Computed values

Calculations on an O atom (bonded to 2 Ga and 2 Zn; 2.67 Å from the defect) at an O vacancy holding one H (charge +1; as H on metal; the missing O was bonded to 3 Ga and 1 Zn; nearest metals Ga at 1.8 Å, Ga at 2.2 Å, Ga at 2.3 Å, Zn at 2.3 Å and Ga at 2.9 Å) in amorphous 1:3:2 indium-gallium-zinc oxide with DFT-r2SCAN (remark: not checked against measurements; a learned potential made the glass; without the cell's charged background, about 0.2 eV higher per unit of positive charge; with the core hole its sign may differ) yield an initial-state O 1s binding-energy shift (relative to its element's mean in the defect-free film) of 0.77 eV and an initial-state O 1s binding-energy shift (relative to the same atom without the defect) of 0.36 eV.
Calculations on the gas-phase DEA channel Co(allyl) + e⁻ → allyl⁻ + Co with B2GP-PLYP-D3(BJ)//ωB97X-D3(BJ) (remark: not checked against measurements) yield a thermochemical threshold energy at 0 K of 1.37 eV.
With ωB97M-V//r2SCAN+rVV10, we obtain for EtI adsorbed on amorphous HfO2 with 6.7 OH per nm² (molecular adsorption, coverage 0.84 nm⁻²) (remark: not checked against measurements; one small patch, and a learned potential made the glass) an adsorption energy (negative if bound) of -0.93 eV.
Calculations on the elementary step CHCHCCHCH* + * → CHCHC* + C2H2* on Si-terminated NiSi2(111) with rev-vdW-DF2 (remark: not checked against measurements) yield a reaction energy (each species adsorbed separately) of 0.92 eV.
With LAK ΔSCF on r2SCAN geometries, we obtain for a Ga atom (neighbours O at 1.77, 1.78 and 1.82 Å; nearest metal Ga at 3.20 Å; 2.11 Å from the defect) at an O vacancy (charge +2; the missing O was bonded to 2 In and 1 Ga; nearest metals Ga at 2.1 Å, In at 2.4 Å, In at 2.7 Å, Ga at 3.0 Å and Ga at 3.4 Å) in In-Ga-O in the amorphous phase (In:Ga at. ratio 1:2) (remark: not checked against measurements; a learned potential made the glass; without the cell's charged background, about 0.2 eV higher per unit of positive charge) a core-level Ga 2p binding-energy shift (relative to its element's mean in the defect-free film) of 1.00 eV.
Calculations on a Cl atom (bonded to Zr; accepting an H bond from O; Cl-Zr 2.59 Å; one of 3 alike) of intact adsorbed ZrCl4 on amorphous InGaZnO4 with 6.9 OH groups/nm² (areal coverage of 0.86 per square nanometer) with r2SCAN+rVV10 (remark: one small patch, and a learned potential made the glass; the surface is metastable, as it has a lower form; a bond of the surface opens) yield a hydrogen-bond length from H to its acceptor (accepted from O) of 2.50 Å and a height above the adsorbate-free surface's top heavy atom of -1.3 Å.
Calculations on a Zn atom (bonded to 4 O at 1.98 to 2.01 Å) in amorphous Ga-Zn oxide (Ga:Zn = 1:2) (defect-free, quenched sample 2) with r2SCAN with semicore states (remark: such values missed their lab check; a learned potential made the glass) yield a quadrupole coupling C_Q of ⁶⁷Zn of -16.0 MHz.
With ωB97M-V/SMD//B3LYP-D4, we obtain for TS1 of aqueous Si-N scission by OH⁻ (silicon nitride modeled as the cluster Si(NH2)(OH)2-NHSiH3) (3 further explicit waters, etchant at 1 mol/L, associative path; at this point: Si-O forms) a Si-N Wiberg bond order (bond to the leaving group) of 0.75, an intrinsic atomic orbital charge on the central Si of 1.83 e, an intrinsic atomic orbital charge on the leaving N of -1.20 e and a Si-O Wiberg bond order (forming bond) of 0.14.
With B2GP-PLYP-D3(BJ)//ωB97X-D3(BJ), we obtain for the gas-phase dissociation SiH2=NH → SiH2 + NH (parent molecule: silanimine) (remark: not checked against measurements) a bond dissociation energy at 0 K of 4.67 eV.
With transition-state theory on r2SCAN+rVV10, we obtain for the reaction Mo(NtBu)2(NMe2)2 → Mo(NtBu)2(NMe2)* + NMe2* (Mo(NtBu)2(NMe2)2 = bis(tert-butylimido)bis(dimethylamido)molybdenum) on bare Mo(110) (1.54 nm² cell, gas at 10 Pa) (remark: this method missed its lab check on sticking probabilities; with estimated vibrations) a log10 of the prefactor of the reaction from the adsorbed state in s⁻¹ (250 °C) of 12.7 and a log10 of the rate constant of the reaction from the adsorbed state in s⁻¹ (250 °C) of 7.0.
Calculations on the first intermediate in the H3PO4-assisted hydrolysis of the Si-N bond of the silicon nitride cluster model Si(NHSiH3)(OH)2-NHSiH3 in aqueous solution (3 further explicit waters, etchant at 1 mol/L, associative path; at this point: adduct) with ωB97M-V/SMD//B3LYP-D4 yield a Si-N Wiberg bond order (bond to the leaving group) of 0.43, an intrinsic atomic orbital charge on the central Si of 1.80 e and an intrinsic atomic orbital charge on the leaving N of -0.93 e.
Calculations on the elementary step *NO → *N + *O on Ni(111) with rev-vdW-DF2 yield a N-O distance in the transition state (breaking bond) of 1.67 Å, a magnitude of the transition state's imaginary frequency (rigid slab) of 474 cm-1, a net Bader charge on the adsorbate in the transition state of -1.12 e and a zero-point correction to the forward barrier of -0.06 eV.